Calculated properties

With PBEsol ΔSCF on r2SCAN+rVV10 geometries, we obtain for a surface Hf atom (bonded to 6 O, and to C of the adsorbate; 0.8 Å below the adsorbate-free surface's top heavy atom) beside intact adsorbed InMe3 on bare monoclinic HfO2(-111) (coverage 0.76 per nm²) (remark: its lab check passed, but had no case like this; its calibration, in a metal, may not carry over; less sure for a transition metal in a compound) an EB(Hf 4f7/2) (adsorbate-free surface E_vac = 0, calibrated to one experimental line) of 21.28 eV.